According to optB88-vdW//rev-vdW-DF2, the reaction Rh(Cp)* → Rh(cyclo[CCHCHCHCH])* + H* on Si-terminated MnP-type RhSi(011) (axes b < a < c) (remark: this method puts whole depositions too far uphill) has a Δ_rE for separately adsorbed species of 0.35 eV.
According to ωB97M-V/SMD//B3LYP-D4, aqueous-phase OH⁻-induced scission of the silicon–oxygen bond in Si(OH)3-OPO(OH)2 (a cluster representing phosphorus-doped silica glass) (associative pathway, 3 additional explicit waters, etchant concentration 1 mol/L) (remark: this method missed its lab check) has a ΔE_el(separated reactants → reactant complex) of -179.8 kJ mol⁻¹, an electronic energy of the first saddle point (Si–O bond making with H transfer) relative to the separated-reactant asymptote of -124.4 kJ mol⁻¹, an electronic energy of the adduct intermediate relative to the separated reactants of -146.8 kJ mol⁻¹, an electronic energy of TS2 (Si-O bond cleavage) relative to the separated reactants of -136.9 kJ mol⁻¹ and a ΔE_elec of the product complex vs. separated reactants of -172.9 kJ mol⁻¹.
At the HSE06 ΔSCF on r2SCAN+rVV10 geometries level, a C atom (in C9H17HfN2; bonded to H, 2 C and Hf; one of 5 alike) of the adsorbed product of the step N-H* + HfCp(NMe2)3 → N-Hf(C5H5)(NMe2)2* + HNMe2 on β-Si3N4(0001) with 6.0 NH2 and 6.0 NH per nm² (coverage 0.67 per nm²) (remark: not checked against measurements; the product may have lower forms) shows a C 1s binding energy shift relative to C bonded to H, 2 C and Hf in gas-phase HfCp(NMe2)3 of -0.92 eV.
According to r2SCAN, an O atom (bonded to 2 In and 1 Ga; 2.89 Å from the defect) at an O vacancy holding one H (charge +1; as H on metal; the missing O was bonded to 3 In and 1 Zn; nearest metals In at 2.0 Å, In at 2.2 Å, Zn at 2.2 Å, In at 2.7 Å and In at 3.5 Å) in amorphous oxide with a metal composition of In:Ga:Zn = 5:1:3 (remark: not checked against measurements; a learned potential made the glass; without the cell's charged background, about 0.2 eV higher per unit of positive charge; with the core hole its sign may differ) has an initial-state chemical shift of the O 1s binding energy from its mean in the defect-free film of -0.19 eV and an initial-state ΔBE(O 1s) vs. the same atom without the defect of -0.03 eV.
According to rev-vdW-DF2, cyclo[C(CH2CH3)(SiCl)CHCHCHCH]* → cyclo[C(CH2CH3)(Si)CHCHCHCH]* + Cl* on Ru/Si-terminated CsCl-type RuSi(110) (remark: this method missed its lab check) has an activation barrier relative to the adsorbed reactant of 0.86 eV.
According to PBEsol, the Pt_6 cluster on the clean wurtzite ZnO(10-10) surface (prior to any reaction with the substrate) (remark: the same calculation in r2SCAN+rVV10 missed its lab check; rests on an intact structure that is metastable against reacting with the surface) has an energy of the heaped or upright form less the flat-lying form of -0.50 eV.
According to r2SCAN on r2SCAN+rVV10 geometries, a substrate-free Hf0.5Zr0.5O2 film 6 cation layers thick, cut parallel to the (001) plane of the monoclinic P21/c crystal (Hf planes alternating with Zr planes, H2O coverage: 1 per 27 Å² cell on each face) (remark: not checked against measurements; sensitive to the arrangement of H) has a vacuum-level difference ΔE_vac between the two sides (absolute value) of 0.10 eV.
According to rev-vdW-DF2, Rh(111) with adsorbed BH2OC(CH3)(CHC(CH3)(O)) (remark: this method missed its lab check on binding energies; some starts fell apart, so it may be short-lived) has an adsorption free energy in the harmonic approximation at 200 °C and 10 Pa of -0.52 eV, an adsorption free energy in the harmonic approximation at 300 °C and 10 Pa of -0.22 eV and an adsorption free energy in the harmonic approximation at 400 °C and 10 Pa of 0.08 eV.
According to RPBE on r2SCAN geometries, Fe diffusing by the vacancy mechanism in CuAl2 intermetallic in I4/mcm (Al-site substitutional–vacancy pair, vacancy also on the Al site) (remark: the same calculation in r2SCAN missed its lab check; an upper bound; a lower path may be missing) has an activation energy for diffusion with a frozen-in vacancy concentration of 0.67 eV.
At the harmonic transition-state theory on rev-vdW-DF2 level, ScCl2* dissociation to ScCl* + Cl* on the Al3Sc(111) surface exposing both Al and Sc (remark: this method missed its lab check on barriers) shows a log10 of the forward rate coefficient in s⁻¹ at 200 °C of 3.5, a log10 of the forward rate coefficient in s⁻¹ at 300 °C of 5.1, a log10 of the forward rate coefficient in s⁻¹ at 400 °C of 6.2 and a lg(k_rev/s⁻¹) at 300 °C, site-normalised, unit coverages of 12.4.
According to a collision-limit estimate on ωB97M-V//PBE0-D3(BJ) with Lindemann falloff, the gas-phase reaction Pt(CH3)3Cp → Pt(CH3)2Cp + CH3 (remark: not checked against measurements) has a decadic logarithm of the maximum rate coefficient in s⁻¹ at 300 °C in 100 Pa of N2 of -1.1.
At the r2SCAN level, the (0001) intrinsic stacking fault with ...ABABCBCB... stacking in Hf in P63/mmc (ε_∥ = −2% (biaxial, in-plane, tension positive)) (remark: not checked against measurements) shows a fault energy per unit area of 193 mJ/m².
According to ωB97M-V//ωB97X-D3(BJ), gaseous SiMe3(NHSiMe3) (name: hexamethyldisilazane (HMDS)) has an E(cation//cation) − E(cation//neutral) of -0.46 eV.
At the B2GP-PLYP-D3(BJ)//ωB97X-D3(BJ) level, gaseous Fe(allyl)2 (name: bis(allyl)iron) (remark: not checked against measurements) shows an adiabatic ionization energy (rearranged cation) of 6.38 eV.
According to r2SCAN, an O atom (bonded to 1 In, 1 Ga and 1 Zn; 3.56 Å from the defect) at an O vacancy holding one H (charge +1; as H on metal; the missing O was bonded to 2 Ga and 1 Zn; nearest metals Ga at 2.0 Å, Ga at 2.0 Å, Zn at 2.9 Å, Ga at 3.2 Å and Ga at 3.3 Å) in amorphous oxide with a metal composition of In:Ga:Zn = 1:3:2 (remark: such values missed their lab check; a learned potential made the glass) has an oxygen-17 quadrupolar coupling C_Q of 4.78 MHz and an EFG tensor asymmetry of 0.71.
According to r2SCAN, an In atom (neighbours O at 2.15, 2.16, 2.17, 2.23, 2.26 and 2.34 Å; nearest metal Ga at 3.10 Å; 4.9 Å from the defect) at an O vacancy holding one H (charge 0; as H on metal; the missing O was bonded to 2 Ga and 1 Zn; nearest metals Ga at 1.7 Å, Ga at 2.0 Å, Zn at 2.2 Å, Ga at 3.3 Å and Ga at 3.3 Å) in amorphous oxide with a metal composition of In:Ga:Zn = 1:4:1 (remark: not checked against measurements; a learned potential made the glass; it may ionize in a larger cell; this method's Ga and In couplings were 30 to 70% too small in two measured radicals; the isotropic part lacks core polarization; this form is never the stable one in HSE06) has an isotropic part of the ¹¹⁵In hyperfine tensor of 313 MHz, a principal hyperfine parameter A_ii of ¹¹⁵In (smallest in magnitude) of 310 MHz, a principal value of A(¹¹⁵In) with the second-largest magnitude of 311 MHz and a ¹¹⁵In HFCC (largest-magnitude principal component) of 319 MHz.
At the transition-state theory on r2SCAN+rVV10 level, the reaction HfCp(NMe2)3 → Hf(C5H5)(NMe2)2* + NMe2* (HfCp(NMe2)3 = (cyclopentadienyl)tris(dimethylamido)hafnium) at a full inhibitor layer of benzenethiol (bound by PhSH → C6H5S* + ½ H2; 5.4 per nm²), less one molecule per cell, on bare Cu(111) (1.48 nm² cell, gas at 10 Pa) (remark: not checked against measurements; a surface atom is drawn up, over an unknown barrier; from a constrained structure, not a true saddle; the final products' energy is unknown; the inhibitors move aside, over an unknown barrier; with estimated vibrations) shows a log10(r_net / s⁻¹) per site at 150 °C, competing reactions neglected of -44.8, a log10(r_net / s⁻¹) per site at 250 °C, competing reactions neglected of -37.3 and a log10(r_net / s⁻¹) per site at 350 °C, competing reactions neglected of -32.2.
According to r2SCAN+rVV10 on rev-vdW-DF2 geometries, an ordered monolayer of the aminosilane C12H29NSi (O-H* + R-SiMe2(NMe2) → O-SiMe2R* + HNMe2, R = octyl) on α-cristobalite SiO2(101) with 4.9 single silanols per nm² (2.45 molecules per nm², 2 per cell) (remark: not checked against measurements) has a reaction energy per molecule relative to the uncoated surface and gas-phase molecules (negative = favorable) of -1.36 eV.
At the CCSD(T)//ωB97X-D3(BJ) level, the gas-phase ion-pair formation e⁻ + SiBr(OMe)2 → Si(OMe)2⁺ + Br⁻ + e⁻ (remark: not checked against measurements) shows a 0 K thermochemical limit for the reaction of 7.31 eV.
At the TASK level, a Si vacancy with added H near the interface of SiO2 on the polar faces of 4H-SiC (3.2 Å into the 4H-SiC from interface 1, the Si face, (0001), of 4H-SiC against SiO2) (remark: one site in one model; a metastable level in HSE06; the defect moves or rebonds away from this site; a broken-symmetry spin state; the same calculation in HSE06 missed its lab check) shows a position of the +1/0 charge transition level relative to the valence-band maximum of 4H-SiC of 0.39 eV.
At the r2SCAN level, Ru in P63/mmc (shear plane (10-10), shear direction [0001], remaining stresses zero) shows a true shear stress at a shear strain of 14.9% of 18.7 GPa, a true shear stress at a shear strain of 15.8% of 17.1 GPa and a true shear stress at a shear strain of 17.5% of 11.1 GPa.
According to ωB97M-V//ωB97X-D3(BJ), gaseous TeCl3 (name: tellurium trichloride) has an adiabatic electron affinity (AEA) of 3.80 eV.
According to r2SCAN ΔSCF, a Zr-site vacancy in m-ZrO2 (charge -4, atom: O with 2 Zr at 1.93 to 2.02 Å, 2.2 Å from the defect) (remark: such values missed their lab check) has an O 1s binding energy shift with respect to the corresponding site in the pristine bulk of -1.48 eV, an O 1s BE shift referenced to the mean over O sites in the pristine host of -1.70 eV, an initial-state term of ΔE_B(O 1s) (defective minus perfect crystal, same site) of -1.35 eV and a final-state contribution to the O 1s core-level shift relative to the same site in the perfect crystal of -0.13 eV.
According to LAK with a full core hole on r2SCAN geometries, an O atom (neighbours Zn at 1.91 Å (which has 4 O), In at 2.14 Å (6 O), In at 2.18 Å (5 O), In at 2.25 Å (6 O)) in amorphous oxide with a metal composition of In:Ga:Zn = 2:2:1 (quenched sample no. 1, free of defects, convolved with a 1 eV broadening function, energies calibrated on the observed peak of ZnO) (remark: not checked against measurements; a learned potential made the glass) has an O K-edge XANES peak height (absolute cross section, peak 1 of 3) of 0.78 Mb, an oxygen K-edge photoabsorption cross section at peak 2 of 3 of 0.89 Mb and a maximum cross-section of the 3rd of 3 peaks in the O K-edge absorption spectrum of 0.40 Mb.
At the RPBE level, chlorine on W sites in the tetragonal WSi2(110) / Ti-terminated TiN(111) coincidence interface (area per solute 0.71 nm², supercell with 4:9 surface cells, rotation angle 0.2°, in-plane strains in TiN of 1.2% and 0.4%) (remark: not checked against measurements; an idealized interface, with no sites tried inside the TiN) shows a segregation energy at the most stable site, relative to a substitutional site in bulk WSi2 (negative = favorable segregation) of -3.13 eV.
According to PBE0-D3(BJ)//ωB97X-D3(BJ), the gas-phase dissociative ionization e⁻ + GeMe3F → GeMe2F + CH3⁺ + 2 e⁻ (remark: not checked against measurements) has a 0 K thermochemical limit for the reaction of 13.37 eV.
At the ωB97M-V//ωB97X-D3(BJ) level, gaseous AlHBr2 (name: dibromohydridoaluminium) shows an Al 3p component of the MO hosting the attached electron after geometry relaxation of the anion of 42 %, an Al 3s component of the MO hosting the attached electron after geometry relaxation of the anion of 26 %, a Br 4p component of the MO hosting the attached electron after geometry relaxation of the anion of 17 %, a H 1s component of the MO hosting the attached electron after geometry relaxation of the anion of 7 %, an added-electron orbital character not attributable to occupied free-atom shells (geometry-optimized anion) of 8 % and an excess-electron orbital RMS radius (optimised anion) of 2.1 Å.
According to r2SCAN+rVV10, substoichiometric polar Pca2_1 Hf0.5Zr0.5O2 with uncompensated oxygen vacancies occupying 1.56% of the O sublattice (stress-free, one Hf16Zr16O63 SQS, monodomain, 1 = long axis, 3 = polarization direction with fluorite as the nonpolar reference) (remark: not checked against measurements) has a piezoelectric coefficient d33 of -3.1 pm/V, a piezoelectric coefficient d31 of -2.0 pm/V, a piezoelectric coefficient d32 of -2.3 pm/V, a piezoelectric coefficient d15 of -2.3 pm/V, a piezoelectric coefficient d24 of 7.3 pm/V and a piezoelectric strain coefficient d33,f of a laterally clamped film, along c of -4.55 pm/V.
According to r2SCAN ΔSCF, Al in an interstitial position in diamond cubic Si in Fd-3m (charge +1, atom: Al with 10 Si at 2.48 to 2.77 Å, part of the defect) (remark: such values missed their lab check, which had only other elements; one k-point can split like atoms by about 0.3 eV) has an Al 2p core-level shift with respect to Al_Si in the -1 charge state of 2.07 eV, an initial-state contribution to the Al 2p core-level shift relative to substitutional Al on the Si site in charge state -1 of 2.10 eV and a core-hole screening contribution to the Al 2p binding-energy shift with respect to substitutional Al_Si with charge -1 of -0.03 eV.
According to r2SCAN+rVV10, a 180° ferroelectric domain wall lying in the (10-10) plane of wurtzite Zn0.833Mg0.167O (zigzag IDB*, single disorder realization, 216 sites) has a Zn mean bond length (domain interior) of 1.969 Å, a Mg mean bond length (domain interior) of 1.959 Å, a mean bond length d_av of Zn in the domain-wall layer of 1.967 Å and a mean bond length d_av of Mg in the domain-wall layer of 1.956 Å.
At the LAK on r2SCAN geometries level, a Ga atom (bonded to 5 O; 2.93 Å from the defect) at an O vacancy holding one H (charge -1; as H on metal; the missing O was bonded to 2 Ga and 1 Zn; nearest metals Ga at 1.6 Å, Zn at 1.7 Å, Ga at 2.1 Å, Ga at 3.1 Å and Zn at 3.5 Å) in a-InGaZnO4 model prepared by cooling at 3 K/ps (remark: such values missed their lab check; a learned potential made the glass; it may ionize in a larger cell; metals trap two of the electrons, and in HSE06 such forms are almost never as stable as charge +1) shows a ⁷¹Ga quadrupole coupling constant (C_Q) of -19.1 MHz.
According to r2SCAN+rVV10, the reaction Si-N + H2O → Si-OH + H-N of one molecule with one Si-N bond in Si52N56H16 model of Si-rich a-SiN:H with 13% hydrogen content (at the bond site of the lowest-energy saddle point identified) (remark: barely checked against measurements; the glass is a bond-switching model; probably about 0.2 eV too low, to judge by coupled cluster on molecules) has a reaction barrier measured from the molecule's most stable state beside the bond of 0.43 eV.